Computed values

r²SCAN predicts that the (11-20) surface of Co3NiCu3 in R3m (6.2 Å film) has a ⟨d$_{NN}$⟩ of 2.387 Å, a slab thickness between the outermost nuclei of 4.941 Å and a minimum nearest-neighbour distance of 2.319 Å.
r²SCAN gives sodium zinc arsenate(100) surface in I$\bar{4}$ (12.8 Å slab) a ⟨d$_{NN}$⟩ of 1.816 Å, a slab thickness between the outermost nuclei of 12.18 Å and a minimum nearest-neighbour distance of 1.648 Å.
r²SCAN gives the (110) surface of TiIr4Al5 in P4/mmm (4.2 Å film) a ⟨d$_{NN}$⟩ of 2.553 Å, a slab thickness between the outermost nuclei of 2.155 Å and a minimum nearest-neighbour distance of 2.497 Å.
r²SCAN predicts that AgAuMg$_{2}$(110) surface in Fm$\bar{3}$m (9.2 Å slab) has a ⟨d$_{NN}$⟩ of 2.783 Å, a slab thickness between the outermost nuclei of 7.012 Å and a minimum nearest-neighbour distance of 2.718 Å.
r²SCAN gives MoTiSi$_{4}$(001) surface in C2/m (21.2 Å slab) a ⟨d$_{NN}$⟩ of 2.469 Å, a slab thickness between the outermost nuclei of 19.71 Å and a minimum nearest-neighbour distance of 2.388 Å.
r²SCAN gives InZn$_{2}$Sb$_{2}$(11$\bar{2}$0) surface in P$\bar{3}$m1 (4.3 Å slab) a ⟨d$_{NN}$⟩ of 2.686 Å, a slab thickness between the outermost nuclei of 2.848 Å and a minimum nearest-neighbour distance of 2.571 Å.
HSE06 gives Zn$_{3}$HgS$_{3}$Te(11$\bar{2}$0) surface in P3m1 (8.0 Å slab) a ⟨d$_{NN}$⟩ of 2.358 Å, a slab thickness between the outermost nuclei of 7.043 Å and a minimum nearest-neighbour distance of 2.249 Å.
r²SCAN gives W$_{3}$V$_{2}$Ta(110) surface in P4/mmm (8.8 Å slab) a ⟨d$_{NN}$⟩ of 2.614 Å, a slab thickness between the outermost nuclei of 6.743 Å and a minimum nearest-neighbour distance of 2.555 Å.
HSE06 predicts that CdTl$_{2}$GeS$_{4}$(100) surface in I$\bar{4}$2m (7.7 Å slab) has a ⟨d$_{NN}$⟩ of 2.490 Å, a slab thickness between the outermost nuclei of 6.475 Å and a minimum nearest-neighbour distance of 2.202 Å.
PBEsol predicts that CuAu$_{4}$(100) surface in I4/m (9.6 Å slab) has a ⟨d$_{NN}$⟩ of 2.704 Å, a slab thickness between the outermost nuclei of 8.748 Å and a minimum nearest-neighbour distance of 2.652 Å.
r²SCAN predicts that the (001) surface of Rh4InSn6 in I-42m (14.5 Å film) has a ⟨d$_{NN}$⟩ of 2.626 Å, a slab thickness between the outermost nuclei of 13.63 Å and a minimum nearest-neighbour distance of 2.529 Å.
r²SCAN gives NbTaN(11$\bar{2}$0) surface in P$\bar{3}$m1 (9.3 Å slab) a ⟨d$_{NN}$⟩ of 2.108 Å, a slab thickness between the outermost nuclei of 7.760 Å and a minimum nearest-neighbour distance of 2.043 Å.